{"compound": "Pb2Hg2ZnSe5", "space_group": "I-4m2", "method": "DFT (r2SCAN)", "computed bandgap [eV]": 0.9}